DFT results

Q: What does DFT-LDA give for CdClSbSi (space group P3m1)?
A: The density of states within about 0.2 eV of the Fermi level is 0.504 states/eV per atom.